DFT results

Task: estimate the ωB97M-V//ωB97X-D3(BJ) result for the gas-phase dissociation GeCl4(py)⁺ (in loosely held pieces) → GeCl4⁺ + pyridine (py: pyridine) (remark: not checked against measurements; DFT may falsely share the charge between the ion's pieces).
Answer: dissociation energy D_0 2.57 eV

Task: estimate the r²SCAN result for V_O near the a-SiO2/a-InGaZnO4 interface (6.4 Å into the amorphous InGaZnO4 from interface 1) (remark: one site in one model; a metastable level in HSE06; the glass itself may hold the carrier; the same calculation in HSE06 missed its lab check).
Answer: Et − Ev (+1/0), a-InGaZnO4 1.31 eV

Task: estimate the DD-PBE0 result for the O-site F dopant in amorphous InGaZnO (In/Ga/Zn = 3/1/1) (mean over sites, Fermi level at the conduction band minimum, against ½F2 and ½O2) (remark: a learned potential made the glass; not checked against measurements; some sites trap no further electrons).
Answer: formation energy in charge state +1 -0.98 eV

Q: What does ωB97M-V//ωB97X-D3(BJ) give for gaseous CrOBr3⁺ (singlet, cation of: tribromooxochromium) (remark: a ground state's spin is unsure)?
A: The E(triplet) − E(singlet) is 0.08 eV.